Q: What does r2SCAN with HSE06 band edges give for the F_O defect in thortveitite-type lutetium pyrosilicate (site 2c at 0 0 0.5)?
A: The ε(+/-) − Ev is 4.94 eV and the Ec − ε(+/-) is 1.60 eV.

Task: estimate the DD-RSH-CAM result for the W_Zr defect in t-zirconia.
Answer: ε(3-/4-) − Ev 5.80 eV and Ec − ε(3-/4-) 0.85 eV

Q: What does r2SCAN with HSE06 band edges give for the Pr_Li defect in LiPrO2 (space group P2_1/c) (remark: further charges may be stable; 4f levels left out)?
A: The ε(2+/+) − Ev is 4.02 eV, the Ec − ε(2+/+) is 0.94 eV, the ε(+/0) − Ev is 4.31 eV, the Ec − ε(+/0) is 0.64 eV, the ε(0/-) − Ev is 4.55 eV and the Ec − ε(0/-) is 0.41 eV.

Task: estimate the HSE06 result for Ni on In's site in Ag2In2SeS3 (space group C2).
Answer: ε(0/-) − Ev 0.29 eV and Ec − ε(0/-) 1.05 eV

Task: estimate the r2SCAN with HSE06 band edges result for the Sb_Al defect in 2H-aluminum nitride.
Answer: ε(-/2-) − Ev 5.00 eV and Ec − ε(-/2-) 0.60 eV

Q: What does r2SCAN+rVV10 with HSE06 band edges give for the Li_i defect in B1 barium telluride?
A: The ε(+/0) − Ev is 2.26 eV and the Ec − ε(+/0) is 0.04 eV.

Task: estimate the HSE06 result for the Nb_i defect in monoclinic aluminum niobate.
Answer: ε(2+/+) − Ev 3.78 eV, Ec − ε(2+/+) 1.33 eV, ε(+/0) − Ev 4.25 eV, Ec − ε(+/0) 0.86 eV, ε(0/-) − Ev 4.55 eV and Ec − ε(0/-) 0.56 eV

Q: What does HSE06 give for a nearest-neighbor In_Ga–N_i pair in wurtzite gallium nitride (space group P6_3mc)?
A: The ε(2+/+) − Ev is 0.42 eV, the Ec − ε(2+/+) is 2.78 eV, the ε(+/0) − Ev is 1.97 eV and the Ec − ε(+/0) is 1.23 eV.

Q: What does HSE06 give for the N_O defect in anti-CdCl2-type cesium oxide?
A: The ε(2+/0) − Ev is 1.40 eV and the Ec − ε(2+/0) is 0.86 eV.

Q: What does r2SCAN with HSE06 band edges give for the V_O defect in Ca3SiO (space group Imma) (remark: further charges may be stable)?
A: The ε(+/0) − Ev is 0.12 eV and the Ec − ε(+/0) is 0.47 eV.

Q: What does r2SCAN with HSE06 band edges give for the N_S defect in CdBeS2 (space group I-42d)?
A: The ε(2+/+) − Ev is 0.34 eV, the Ec − ε(2+/+) is 3.19 eV, the ε(+/0) − Ev is 0.49 eV, the Ec − ε(+/0) is 3.04 eV, the ε(0/-) − Ev is 0.68 eV and the Ec − ε(0/-) is 2.84 eV.

Q: What does HSE06 give for the Zr_Sm defect in double perovskite Sr2SmSbO6 (remark: 4f levels left out)?
A: The ε(+/-) − Ev is 4.50 eV and the Ec − ε(+/-) is 1.13 eV.